Ag (elemental silver) (space group Fm-3m), intrinsic SF on (111), under 2% tensile biaxial strain in the plane by LDA on r2SCAN geometries (remark: not checked against measurements) => fault energy 38.2 mJ/m²
ZnO (space group P63mc), I2 stacking fault on (0001), under 3% tensile strain along the plane's normal, counting the work against that constant stress by HSE06 on r2SCAN geometries (remark: not checked against measurements) => fault energy 63.9 mJ/m²
Re (rhenium) (space group P63/mmc), (10-11) CTB by PBEsol on r2SCAN geometries (remark: not checked against measurements) => fault energy 405 mJ/m²
CdTe (cadmium telluride) (space group F-43m), anti-phase boundary on the (110) plane, after sliding sideways from the ideal structure, with 2×10²⁰ free holes per cm³ by r2SCAN meta-GGA (remark: not checked against measurements) => fault energy 929 mJ/m²
GaAs (gallium(III) arsenide) (space group F-43m), anti-phase boundary on the (110) plane, after sliding sideways from the ideal structure, with 2×10²⁰ free holes per cm³ by PBEsol on r2SCAN geometries (remark: not checked against measurements) => fault energy 402 mJ/m²
(111) ISF in zb-Zn0.667Be0.333Se (random alloy), without segregation by r2SCAN meta-GGA (remark: this method missed its lab check) => fault energy 22.3 mJ/m²
BN (space group F-43m), antiphase boundary on (110), after sliding sideways from the ideal structure, under 2% compressive biaxial strain in the plane by r2SCAN meta-GGA (remark: not checked against measurements) => fault energy 6537 mJ/m²
CdSe (cadmium selenide) (space group F-43m), (111) extrinsic stacking fault by LDA on r2SCAN geometries (remark: not checked against measurements) => fault energy 6.0 mJ/m²
TiAl (titanium aluminide) (space group P4/mmm), superlattice intrinsic stacking fault (SISF) on (111), with a shift of 1/6[11-2], under 3% compressive strain along the plane's normal, counting the work against that constant stress by RPBE on r2SCAN geometries (remark: the same calculation in r2SCAN missed its lab check) => fault energy 143 mJ/m²
C (carbon) (space group Fd-3m), (111) CTB, with 2×10²⁰ free electrons per cm³ by PBEsol on r2SCAN geometries (remark: not checked against measurements) => fault energy 104 mJ/m²
deformation-type intrinsic stacking fault (I2) on (0001) in a random hcp Ru0.833Ta0.167 alloy, without segregation by r2SCAN meta-GGA (remark: this method missed its lab check) => fault energy 358 mJ/m²
Ir3Ta (space group Pm-3m), anti-phase boundary on the (001) plane, with a shift of 1/2[110] by r2SCAN meta-GGA (remark: this method missed its lab check) => fault energy 682 mJ/m²
AlN (aluminum nitride) (space group P63mc), (0001) intrinsic stacking fault with ...ABABCBCB... stacking, under 3% tensile strain along the plane's normal, counting the work against that constant stress by r2SCAN meta-GGA (remark: not checked against measurements) => fault energy 73.0 mJ/m²
Cu3Pd (space group Pm-3m), (111) complex stacking fault, with a shift of 1/6[11-2] by r2SCAN meta-GGA (remark: this method missed its lab check) => fault energy 116 mJ/m²
Ru (space group P63/mmc), I2 stacking fault on (0001), under 2% compressive biaxial strain in the plane by RPBE on r2SCAN geometries (remark: not checked against measurements) => fault energy 521 mJ/m²
Be (beryllium) (space group P63/mmc), I2 stacking fault on (0001) by RPBE on r2SCAN geometries (remark: not checked against measurements) => fault energy 508 mJ/m²
GaP (space group F-43m), antiphase boundary on (110), after sliding sideways from the ideal structure, under 2% compressive biaxial strain in the plane by r2SCAN meta-GGA (remark: not checked against measurements) => fault energy 608 mJ/m²
Ir (iridium) (space group Fm-3m), intrinsic SF on (111), under 2% compressive biaxial strain in the plane by RPBE on r2SCAN geometries (remark: not checked against measurements) => fault energy 369 mJ/m²
Os (space group P63/mmc), I1 stacking fault on (0001), under 2% tensile biaxial strain in the plane by r2SCAN meta-GGA (remark: not checked against measurements) => fault energy 476 mJ/m²
Y (yttrium) (space group P63/mmc), I3 (T2) fault on the (0001) plane by RPBE on r2SCAN geometries (remark: not checked against measurements) => fault energy 96.0 mJ/m²
InN (indium(III) nitride) (space group P63mc), (0001) intrinsic stacking fault with ...ABABCBCB... stacking, with 2×10²⁰ free holes per cm³ by HSE06 on r2SCAN geometries (remark: not checked against measurements) => fault energy 50.1 mJ/m²
Al3Sc (space group Pm-3m), antiphase boundary on (001), with a shift of 1/2[110] by RPBE on r2SCAN geometries (remark: the same calculation in r2SCAN missed its lab check) => fault energy 283 mJ/m²
intrinsic fault in the (111) stacking of a random fcc Ag0.833Zn0.167 alloy, without segregation by r2SCAN meta-GGA (remark: this method missed its lab check) => fault energy 7.5 mJ/m²
Si (silicon) (space group Fd-3m), intrinsic SF on (111), with 2×10²⁰ free electrons per cm³ by HSE06 on r2SCAN geometries (remark: not checked against measurements) => fault energy 55.1 mJ/m²